Task: estimate the r2SCAN on r2SCAN+rVV10 geometries result for a surface O atom (bonded to 2 Hf, and to Hf of the adsorbate; 0.1 Å above the adsorbate-free surface's top heavy atom) beside intact adsorbed HfCl4 on clean monoclinic HfO₂(001) surface (coverage = 0.95/nm2) (remark: the surface is metastable, as it has a lower form; partly dissociated, with a bond stretched by over 18%; a bond of the surface opens).
Answer: net Bader charge of the oxygen atom in the ground state -1.29 e and Bader charge on core-ionised O, counting the hole's positive charge -0.79 e